Relaxed structures from a DFT study of Mo on W's site next to P on Se's site in WSe2 (P63/mmc); 2H polytype, at the measured lattice

They can include metastable forms, forms that only their symmetry keeps from distorting, and reference structures, such as a clean host or a free molecule. Many lattices were held, and may come from another functional. Learned potentials proposed many of the starting structures, and made any amorphous part.

A supercell with the defect (1 Mo, 1 P, 47 Se and 23 W atoms, net moment 1 μB), relaxed in r2SCAN:
72
Lattice="-9.846 5.6846 0 -9.846 -5.6846 0 3.282 0 12.96" pbc="T T T"
Se -8.198 -4.739 1.584
Se -13.121 -1.897 1.585
Se -9.837 -1.899 1.584
Se -6.557 -1.899 1.584
Se -3.273 -1.897 1.584
Se -14.761 0.945 1.585
Se -11.478 0.945 1.584
Se -8.197 0.946 1.585
Se -4.916 0.946 1.584
Se -1.632 0.944 1.586
Se -9.836 3.788 1.583
Se -6.557 3.787 1.584
W -9.834 -3.793 3.254
W -6.557 -3.793 3.253
W -14.762 -0.95 3.253
W -1.628 -0.951 3.253
W -11.478 -0.949 3.25
W -8.196 -0.949 3.251
W -4.913 -0.949 3.25
W -13.118 1.893 3.25
W -9.836 1.896 3.253
W -6.555 1.895 3.254
W -3.272 1.892 3.252
W -8.195 4.736 3.251
Se -8.198 -4.747 4.923
Se -13.121 -1.898 4.916
Se -9.839 -1.897 4.916
Se -6.556 -1.898 4.915
Se -3.275 -1.898 4.915
Se -14.762 0.945 4.916
Se -11.479 0.944 4.915
Se -8.198 0.945 4.916
Se -4.917 0.945 4.916
Se -1.633 0.943 4.916
Se -9.832 3.791 4.923
Se -6.562 3.79 4.922
Se -9.849 -3.799 8.04
Se -6.569 -3.802 8.042
Se -8.206 -0.959 8.034
Se -14.784 -0.937 8.041
Se -11.489 -0.942 8.036
Se -4.925 -0.948 8.037
Se -1.634 -0.941 8.041
Se -13.121 1.903 8.034
Se -9.838 1.908 8.042
Se -6.577 1.904 8.042
Se -3.3 1.907 8.037
P -8.212 4.74 8.2
W -8.213 -4.763 9.701
W -13.137 -1.882 9.699
W -9.853 -1.898 9.7
W -6.566 -1.898 9.7
W -3.284 -1.891 9.703
W -8.208 0.933 9.698
W -4.939 0.948 9.699
W -14.762 0.953 9.701
W -11.488 0.953 9.701
W -1.662 0.959 9.697
W -9.832 3.807 9.704
Mo -6.59 3.805 9.703
Se -9.861 -3.789 11.365
Se -6.56 -3.792 11.364
Se -8.207 -0.956 11.366
Se -14.769 -0.934 11.366
Se -11.489 -0.943 11.364
Se -4.926 -0.945 11.366
Se -1.649 -0.932 11.366
Se -13.122 1.901 11.368
Se -9.84 1.892 11.364
Se -6.577 1.889 11.364
Se -3.297 1.905 11.363
Se -8.209 4.739 11.402

A supercell with the defect (1 Mo, 1 P, 47 Se and 23 W atoms, net moment 1 μB), relaxed in HSE06:
72
Lattice="-9.846 5.6846 0 -9.846 -5.6846 0 3.282 0 12.96" pbc="T T T"
Se -8.194 -4.741 1.597
Se -13.118 -1.899 1.598
Se -9.835 -1.9 1.598
Se -6.554 -1.9 1.597
Se -3.271 -1.898 1.597
Se -14.759 0.943 1.599
Se -11.475 0.944 1.597
Se -8.194 0.945 1.598
Se -4.914 0.945 1.598
Se -1.629 0.943 1.598
Se -9.834 3.786 1.596
Se -6.553 3.785 1.597
W -9.832 -3.795 3.254
W -6.554 -3.795 3.253
W -14.759 -0.952 3.254
W -11.475 -0.951 3.251
W -8.193 -0.951 3.252
W -4.911 -0.951 3.251
W -1.627 -0.952 3.253
W -13.116 1.891 3.251
W -9.834 1.894 3.253
W -6.553 1.894 3.254
W -3.27 1.891 3.253
W -8.192 4.734 3.25
Se -8.195 -4.749 4.91
Se -13.118 -1.899 4.904
Se -9.836 -1.899 4.904
Se -6.553 -1.899 4.904
Se -3.271 -1.899 4.903
Se -14.759 0.944 4.904
Se -11.476 0.944 4.904
Se -8.195 0.944 4.905
Se -4.913 0.944 4.904
Se -1.63 0.942 4.905
Se -9.83 3.79 4.909
Se -6.559 3.789 4.91
Se -8.208 -0.958 8.045
Se -11.491 -0.941 8.048
Se -4.927 -0.946 8.047
Se -13.123 1.904 8.046
Se -3.304 1.909 8.048
Se -9.854 -3.796 8.051
Se -6.57 -3.799 8.053
Se -14.786 -0.936 8.052
Se -1.638 -0.938 8.053
Se -9.841 1.906 8.053
Se -6.58 1.905 8.053
P -8.214 4.74 8.225
W -8.215 -4.755 9.702
W -13.14 -1.88 9.698
W -9.856 -1.896 9.699
W -6.568 -1.897 9.699
W -3.286 -1.889 9.701
W -8.21 0.935 9.697
W -4.942 0.95 9.698
W -14.765 0.954 9.7
W -11.49 0.953 9.701
W -1.666 0.961 9.696
W -9.839 3.804 9.705
Mo -6.588 3.804 9.701
Se -9.867 -3.788 11.352
Se -6.56 -3.789 11.352
Se -8.209 -0.955 11.353
Se -14.774 -0.933 11.351
Se -11.492 -0.942 11.351
Se -4.93 -0.944 11.351
Se -1.653 -0.93 11.354
Se -13.124 1.903 11.354
Se -9.842 1.891 11.352
Se -6.579 1.892 11.35
Se -3.301 1.907 11.35
Se -8.21 4.74 11.384

A supercell with the defect (1 Mo, 1 P, 47 Se and 23 W atoms, net moment 1 μB), relaxed in PBEsol:
72
Lattice="-9.846 5.6846 0 -9.846 -5.6846 0 3.282 0 12.96" pbc="T T T"
Se -8.195 -4.739 1.586
Se -13.119 -1.898 1.589
Se -9.835 -1.899 1.588
Se -6.555 -1.899 1.588
Se -3.271 -1.897 1.587
Se -14.76 0.945 1.588
Se -11.476 0.945 1.588
Se -8.195 0.946 1.588
Se -4.913 0.946 1.589
Se -1.63 0.944 1.59
Se -9.834 3.788 1.585
Se -6.554 3.786 1.587
W -9.831 -3.793 3.261
W -6.555 -3.794 3.261
W -14.76 -0.95 3.261
W -11.475 -0.95 3.258
W -1.626 -0.952 3.26
W -8.194 -0.949 3.259
W -4.911 -0.949 3.258
W -13.116 1.893 3.257
W -9.834 1.897 3.26
W -6.553 1.895 3.261
W -3.27 1.892 3.261
W -8.193 4.735 3.257
Se -8.196 -4.749 4.934
Se -13.12 -1.898 4.927
Se -9.837 -1.898 4.927
Se -6.555 -1.898 4.926
Se -3.273 -1.898 4.926
Se -14.76 0.945 4.927
Se -11.477 0.944 4.925
Se -8.197 0.945 4.928
Se -4.915 0.944 4.927
Se -1.63 0.942 4.927
Se -9.829 3.792 4.933
Se -6.561 3.79 4.932
Se -9.849 -3.799 8.03
Se -6.572 -3.802 8.03
Se -8.208 -0.957 8.024
Se -14.79 -0.939 8.031
Se -11.491 -0.942 8.026
Se -4.927 -0.947 8.027
Se -1.635 -0.942 8.031
Se -13.123 1.903 8.024
Se -9.841 1.91 8.032
Se -6.579 1.908 8.032
Se -3.301 1.906 8.026
P -8.212 4.738 8.181
W -8.214 -4.761 9.694
W -13.14 -1.883 9.692
W -9.855 -1.897 9.693
W -6.569 -1.897 9.693
W -3.286 -1.891 9.696
W -8.21 0.936 9.691
W -4.941 0.949 9.692
W -14.766 0.953 9.693
W -11.49 0.953 9.695
W -1.663 0.958 9.69
W -9.834 3.806 9.697
Mo -6.59 3.803 9.695
Se -9.862 -3.79 11.361
Se -6.563 -3.791 11.36
Se -8.209 -0.953 11.363
Se -14.775 -0.936 11.36
Se -11.492 -0.944 11.36
Se -4.929 -0.944 11.362
Se -1.65 -0.933 11.363
Se -13.126 1.901 11.365
Se -9.843 1.893 11.361
Se -6.578 1.893 11.36
Se -3.297 1.903 11.36
Se -8.208 4.738 11.394

A supercell with the defect (1 Mo, 1 P, 47 Se and 23 W atoms, net moment 1 μB), relaxed in RPBE:
72
Lattice="-9.846 5.6846 0 -9.846 -5.6846 0 3.282 0 12.96" pbc="T T T"
Se -8.198 -4.738 1.56
Se -13.122 -1.895 1.562
Se -9.837 -1.898 1.561
Se -6.557 -1.898 1.56
Se -3.273 -1.894 1.56
Se -14.761 0.945 1.561
Se -11.478 0.946 1.56
Se -8.197 0.949 1.562
Se -4.915 0.948 1.562
Se -1.632 0.946 1.563
Se -9.836 3.788 1.56
Se -6.556 3.788 1.56
W -9.833 -3.792 3.255
W -6.557 -3.793 3.253
W -1.627 -0.951 3.254
W -14.762 -0.949 3.255
W -11.477 -0.949 3.251
W -8.196 -0.948 3.252
W -4.913 -0.948 3.251
W -13.118 1.894 3.25
W -9.836 1.898 3.254
W -6.555 1.897 3.255
W -3.272 1.894 3.253
W -8.194 4.737 3.251
Se -8.198 -4.748 4.949
Se -13.122 -1.897 4.941
Se -9.839 -1.896 4.94
Se -6.557 -1.898 4.939
Se -3.275 -1.897 4.94
Se -14.762 0.947 4.94
Se -11.48 0.945 4.939
Se -8.199 0.946 4.941
Se -4.916 0.946 4.94
Se -1.632 0.944 4.94
Se -9.83 3.793 4.948
Se -6.563 3.792 4.948
Se -9.847 -3.802 8.015
Se -6.57 -3.804 8.018
Se -8.206 -0.958 8.011
Se -14.789 -0.941 8.018
Se -11.489 -0.943 8.011
Se -4.925 -0.948 8.011
Se -1.632 -0.942 8.016
Se -13.123 1.9 8.012
Se -9.838 1.909 8.018
Se -6.579 1.908 8.018
Se -3.299 1.906 8.012
P -8.209 4.737 8.175
W -8.212 -4.762 9.701
W -13.138 -1.884 9.698
W -9.854 -1.9 9.699
W -6.566 -1.898 9.7
W -3.284 -1.892 9.701
W -8.208 0.934 9.698
W -4.94 0.947 9.697
W -14.765 0.951 9.702
W -11.488 0.951 9.701
W -1.661 0.957 9.696
W -9.833 3.804 9.703
Mo -6.589 3.802 9.702
Se -9.86 -3.791 11.389
Se -6.561 -3.791 11.389
Se -8.208 -0.956 11.389
Se -14.772 -0.939 11.388
Se -11.489 -0.944 11.387
Se -4.925 -0.945 11.389
Se -1.648 -0.935 11.39
Se -13.123 1.9 11.391
Se -9.841 1.891 11.388
Se -6.576 1.891 11.387
Se -3.296 1.902 11.385
Se -8.206 4.736 11.421
